Simulation summary

Crystal & Symmetry & Case & Functional & Remark & Result \\
\hline
the reaction SiI3OCH3* → SiI2OCH3* + I* on Si-terminated NbSi2(10-12) & - & - & harmonic transition-state theory on RPBE//rev-vdW-DF2 & further bonds break past the saddle; the reactant is unbound in this method, so this means little & base-10 logarithm of the forward reaction rate constant in s⁻¹ at 200 °C 11.0; base-10 logarithm of the forward reaction rate constant in s⁻¹ at 300 °C 11.3; base-10 logarithm of the forward reaction rate constant in s⁻¹ at 400 °C 11.6 \\
wurtzite AlN & P63mc & B on Al's site next to Li on Al's site, charge -1, spin 1/2, about C1 symmetry, nucleus: N with 1 B at 1.67 Å and 3 Al at 1.93 to 1.94 Å, 2.5 Å from the atom with the most spin & r²SCAN on HSE06 geometries & - & CQ(¹⁴N) 1.58 MHz; spin density integrated over the atom's Voronoi cell 0.094 electrons \\
quartz-type GeO2 & - & Ti_i center & DD-RSH-CAM & a lower state may be missing; less sure for a partly filled d or f shell; the host's gap may be too wide; this method missed its lab check & (1+/0) level's depth below the conduction band minimum 1.25 eV \\
chlorine-terminated Si0.5Ge0.5 (100) in the 2×1 reconstruction with singly capped dimer atoms & - & one impact of a neutral 50 eV Kr atom, normal incidence aimed 0.53 Å from Cl and 1.22 Å from Ge, the first 2.0 Å above the top and the second at the top, slab at 0 K & r²SCAN+rVV10 on r²SCAN geometries & not checked against measurements; the slab is thin for this impact; a longer run might end differently; one trajectory, not a mean & E_final − E_initial (relaxed slab + outgoing species at rest vs. untouched slab + free projectile) 5.18 eV \\
orthorhombic Sb2Se3 & Pnma & interstitial As & r²SCAN+rVV10 with HSE06 band edges & a lower state may be missing; a charge may not be stable & (1−/3−) level relative to the valence band maximum 1.27 eV; (1−/3−) level's depth below the conduction band minimum 0.15 eV \\
tetragonal SrTiO3 & I4/mcm & Os_Ti center, charge +1, spin 3/2, about C1 symmetry, nucleus: O with 2 Ti at 1.87 to 2.04 Å and 2 Sr at 2.69 to 2.70 Å, 4.3 Å from the atom with the most spin & DD-PBE0 on HSE06 geometries & some of the distortion may be the host's own & ¹⁷O isotropic hyperfine coupling constant -0.33 MHz; ¹⁷O dipolar hyperfine coupling T (A∥ = a_iso + 2T) -0.50 MHz; ¹⁷O NQCC -0.86 MHz; spin density integrated over the atom's Voronoi cell 0.007 electrons \\
first intermediate in the aqueous cleavage of the Si-O bond of Si(NH2)3-OSiH3 (a cluster model of silicon oxynitride) by water (helped by NH3) & - & 3 further explicit waters, etchant at 1 mol/L, associative path; at this point: adduct & ωB97M-V/SMD//B3LYP-D4 & - & Wiberg bond order (WBO) of the silicon–oxygen bond to the leaving group 0.52; net atomic charge of the silicon centre from intrinsic atomic orbitals 1.74 e; IAO partial charge of the leaving oxygen atom -1.04 e \\
MgAl2O4 spinel & Fd-3m & interstitial Pt & DFT (r2SCAN) & the spin is unsure; a lower state may be missing & N_unpaired (q = +2) 0.0; N_unpaired (q = +1) 1; N_unpaired (q = 0) 0.0; Pt local moment for q = +1 (PAW sphere) 0.64 μ_B \\
RhCl(CO)2* → Rh(CO)2* + Cl* on Rh(211) with 5.6 × 10¹⁴ Cl atoms/cm² present beforehand & - & lateral cell area: 1.07 nm² & harmonic transition-state theory on r²SCAN+rVV10//rev-vdW-DF2 & the same calculation in rev-vdW-DF2 missed its lab check on clean surfaces' barriers; any barrier to entering the layer is left out; no saddle, and the path may rise further; the slab's lower magnetic state isn't used; may be too fast, as any rise to the separated fragments isn't counted & log10 of the reactive sticking coefficient at 300 °C, neglecting site blocking by the layer 0.0 \\
amorphous In-Zn oxide (In:Zn = 1:3) & - & O atom (bonded to 1 In and 2 Zn; to 2 In and 2 Zn without the defect; 1.84 Å from the defect) at interstitial H (charge +1; as a hydroxyl; nearest metals Zn at 2.4 Å, Zn at 2.4 Å, Zn at 2.6 Å, Zn at 2.6 Å and In at 2.6 Å) & DFT (r2SCAN) & such values missed their lab check; a learned potential made the glass & ¹⁷O quadrupolar coupling constant C_Q 3.20 MHz; electric field gradient asymmetry parameter 0.68 \\
one B atom on free-standing monolayer h-BN with a 21.8° tilt boundary of pentagons and heptagons, with B-B bonds & - & two-sided asymmetry of the relaxed defect, with one side defined as upper & RPBE-D3(0) on r²SCAN+rVV10 geometries & r2SCAN+rVV10 missed the one such barrier measured; bonds of the sheet break open; the top is no saddle, but the path's highest minimum; changing places with one of the sheet's atoms may be far easier; partly strain, at r2SCAN+rVV10's lattice constant & transition-state energy for permeation relative to the free atom -1.95 eV; transition-state energy for passing through, relative to an adatom on the pristine sheet -1.38 eV \\
reaction Ru(cymene)(chd)* → Ru(chd)* + cymene* on Ru(0001) precovered with 3.8 NH per nm² & - & 1.59 nm² cell, chd: 1,3-cyclohexadiene, cymene: p-cymene & rev-vdW-DF2 & this method missed its lab check on clean surfaces' barriers; any barrier to entering the layer is left out; DFT didn't follow the whole path; the saddle is mainly another motion than the bond's breaking & energy of the activated complex relative to the reactant in the gas phase -0.04 eV \\
substitutional nitrogen (N_O) with additional hydrogen near the a-Al2O3/a-InGaZnO4 heterointerface & - & distance from interface 1 into the amorphous InGaZnO4: 2.5 Å & hybrid DFT (HSE06) & one site in one model; the glass itself may hold the carrier; the passivant doesn't stay bonded at the defect; includes a wider rearrangement of the stack; an unsure charge correction; this method missed its lab check & defect level (+6/0) above EV of a-InGaZnO4 2.01 eV \\
RuO4 adsorbed on F-terminated Si(100)-(2×1) with one F per dimer atom & - & molecular adsorption, coverage 0.85 nm⁻² & r²SCAN+rVV10 & not checked against measurements; at best metastable, as a reacted form is lower in r2SCAN+rVV10 & E_ads (negative for stable adsorption) -0.56 eV \\
unmodified iridium (111) & - & ordered monolayer of the phosphonic acid C6H2F5O3P (R-PO(OH)2 → RPO3H* + ½ H2, R = pentafluorophenyl), molecules packed at 3.93 per nm², 2 to a cell & optB88-vdW on rev-vdW-DF2 geometries & not checked against measurements; a thicker slab probably binds a little more strongly & monolayer formation energy per molecule from the uncoated substrate and the vapor (negative values favorable) -1.96 eV \\
isolated slab with 5 metal-atom layers built from bulk ferroelectric Pca21 ZrO2 in the (101) orientation & - & bulk P ∥ c, clean slab & HSE06 on r²SCAN+rVV10 geometries & not checked against measurements; it may have no barrier to the lower form; only metastable; the k-mesh can miss a band edge & ionization potential (IP) on the positive-polarization side 5.81 eV; IE of the P⁻ face 7.32 eV; electron affinity of the positive polar surface 1.33 eV; EA of the negatively polarized surface 2.84 eV; calculated VBM–CBM gap (counting any surface states) 4.5 eV \\
HfZrO4 & Pc & (Si_Hf–V_O) defect complex, polar orthorhombic phase, Hf and Zr in alternate (001) planes, charge +2, at a 3-fold site of O, C1 symmetry, local vibrational mode: the highest of 2, mainly a stretch of O-Si & DFT (r2SCAN) & its lab check passed, but had no case like this & ω_harm 837 1/cm; ω_harm (defect ²⁸Si → ³⁰Si) 829 1/cm; harmonic vibrational frequency with ¹⁸O substituted for ¹⁶O at an O site 1.67 Å from the defect Si atom 817 1/cm \\
OsSi & Pm-3m & free-standing 0.83 nm thick (110) film, 4 atomic layers & PBEsol + non-self-consistent spin-orbit coupling on rescaled r²SCAN geometries & - & DOS at EF 0.461 states/(eV atom) \\
amorphous In-Zn-O with In:Zn = 2:1 & - & O atom (bonded to 3 In and 1 Zn at 2.14 to 2.30 Å), melt-quench model no. 3, without defects & HSE06 on r²SCAN geometries & such values missed their lab check; a learned potential made the glass & ¹⁷O quadrupolar coupling constant C_Q 4.17 MHz \\
bare GaN(10-10) surface & - & ordered monolayer of the carboxylic acid C12H24O3 (R-COOH → RCOO* + H*, R = 11-hydroxyundecyl, H* on a surface anion), molecules packed at 3.04 per nm², 1 to a cell & optB88-vdW on rev-vdW-DF2 geometries & this kind of calculation missed its lab check; such changes were mostly too negative & coating-induced vacuum level shift without band bending -1.07 eV \\
4H-SiC(0001) fully OH-covered, one OH per top Si atom & - & reaction O-H* + TiCl4 → O-TiCl3* + HCl (first ligand exchange), lateral cell size 0.98 nm² & transition-state theory on rev-vdW-DF2//r²SCAN+rVV10 & r2SCAN+rVV10 missed its lab check on barriers; a higher saddle may lie on the way; on the hexagonally stacked one of this polytype's two terraces & base-10 log of the elementary-step rate constant, in s⁻¹, from the adsorbed initial state at 300 °C 3.8; base-10 log of the elementary-step rate constant, in s⁻¹, from the adsorbed initial state at 400 °C 4.8 \\
extra In atom in amorphous SiOₓ with x = 1.75 & - & q = +1, midgap Fermi level, mean over the most stable site in each supercell & DFT (r2SCAN) & not checked against measurements; the glass is a bond-switching model & insertion energy relative to bulk In 1.14 eV; solution energy relative to an isolated In atom -1.26 eV \\
W_i in a-C:H with 36 at.% H & - & for q = +2, averaged over cells with only the lowest-energy site of each counted & DFT (r2SCAN) & this method missed its lab check; the glass is a bond-switching model; an electronic state is unsure & distance from W to its nearest neighbor 2.08 Å \\
SnO2 (P42/mnm) doped on the Sn site at an atomic ratio As/(As + Sn) = 2.08% (5.7×10²⁰ cm⁻³) & - & regularly spaced neutral dopants, constrained to the pristine r2SCAN cell, no SO coupling & TASK on r²SCAN geometries & not checked against measurements & number of delocalised electrons contributed per dopant 1 \\
amorphous multicomponent oxide with In, Ga and Zn cations in a mole ratio of 2:1:3 & - & Ga atom (neighbours O at 1.81, 1.88, 2.14 and 2.14 Å; H at 1.65 Å; nearest metal Zn at 2.94 Å; 1.65 Å from the defect) at an O vacancy holding one H (charge +1; as H on metal; the missing O was bonded to 2 In, 1 Ga and 1 Zn; nearest metals Ga at 1.7 Å, In at 2.2 Å, In at 2.5 Å, Zn at 2.5 Å and Ga at 3.2 Å) & HSE06 on r²SCAN geometries & such values missed their lab check; a learned potential made the glass & quadrupole interaction constant C_Q of the ⁷¹Ga nucleus -28.6 MHz; electric field gradient asymmetry parameter 0.62 \\
cubic Y2O3 & Ia-3 & Si on Y's site next to a vacancy of Y, charge -1, spin 1/2, on the Y site with 6 O at a mean 2.28 Å and the Y site with 6 O at a mean 2.28 Å, about C1 symmetry, nucleus: Y with 6 O at 2.24 to 2.35 Å, 5.32 Å from the atom with the most spin & r²SCAN on HSE06 geometries & this charge is never the stable one & spin density integrated over the atom's Voronoi cell 0.001 electrons \\
a-SiO2 (4.1 OH/nm²) & - & reaction O-H* + O-Mg(EtCp)* → (O)2Mg* + EtCpH (later ligand exchange; following O-H* + Mg(EtCp)2 → O-Mg(EtCp)* + EtCpH; the grafted Mg is bonded to one O and one OH of the surface), lateral cell size 1.45 nm² & rev-vdW-DF2//r²SCAN+rVV10 & not checked against measurements; one patch of a glass that a learned potential made & E(separated products) − E(initial state) 1.96 eV; reaction energy to the infinitely separated products, at the most favorable site found 1.52 eV; reaction energy excluding product desorption 0.06 eV; energy cost of releasing the product molecule from the surface into the gas phase 1.91 eV \\
substitutional S on the Cu sublattice at the (211) twin boundary in θ-CuAl2 & - & 1 solute atom per 0.74 nm² & DFT (r2SCAN) & not checked against measurements & free-surface segregation energy from its most stable form, off the lattice sites beside an empty Cu site, in bulk CuAl2 (negative if bound) (solute at its most stable site on either fracture surface) -3.12 eV \\
nickel ad-atom on a free-standing GaTe sheet one layer thick & - & - & dielectric-dependent range-separated hybrid r²SCAN & a further charge may be stable & equilibrium charge state at midgap 0.00 e; maximum stable charge state 1 e; lowest thermodynamically stable charge state -1 e \\
amorphous multicomponent oxide with In, Ga and Zn cations in a mole ratio of 3:1:1 & - & Ga atom (bonded to 4 O and 1 H; to 4 O without the defect; 1.79 Å from the defect) at interstitial H (charge -1; as H on metal; nearest metals Zn at 1.6 Å, Ga at 1.8 Å, In at 3.1 Å, In at 3.3 Å and In at 3.3 Å) & LAK on r²SCAN geometries & such values missed their lab check; a learned potential made the glass; usually not the lowest form at this charge & quadrupole interaction constant C_Q of the ⁷¹Ga nucleus 15.8 MHz \\
clean rutile SnO2 (110) surface & - & ordered monolayer of the amine C10H6F17N (R-NH2 → RNH2*, R = 1H,1H,2H,2H-perfluorodecyl), molecules packed at 3.11 per nm², 2 to a cell & BEEF-vdW on rev-vdW-DF2 geometries & this kind of calculation missed its lab check; sensitive to the slab's thickness; such changes were mostly too negative & coating-induced vacuum level shift without band bending -1.35 eV \\
TaAl3 & I4/mmm & D022 structure, under a constant hydrostatic tension of 2 GPa, in tension along [100], other stresses relaxed, stress and strain counted from the hydrostatic state & DFT (r2SCAN) & - & volume strain εV in tension at ε = 1% 0.5 %; volume strain εV in tension at ε = 2.5% 1.4 %; volume strain εV in tension at ε = 5% 2.9 %; volume strain εV in tension at ε = 7.5% 4.5 %; volume strain εV in tension at ε = 10% 6.0 %; volume strain εV in tension at ε = 12.5% 7.4 % \\